pristine platinum (111) substrate, C atom (in C9H15Pt; bonded to 3 H and Pt; 5.7 Å above the adsorbate-free surface's top heavy atom) of the adsorbed product of the step Pt(MeCp)Me3 → C9H15Pt* + H* (Pt(MeCp)Me3 dissociates at a C-H bond of the ring's methyl), adsorbate coverage of 0.94 per nm² by r2SCAN on r2SCAN+rVV10 geometries (remark: the program warned about the relaxation's electronic state; the product may have lower forms; a charge-transfer final state, so the main line may lie higher) → final-state Bader charge of C, including the core-hole charge -1.06 e, ΔN_Bader of the adsorbate (core-hole state minus ground state, overestimates charge transfer) 0.79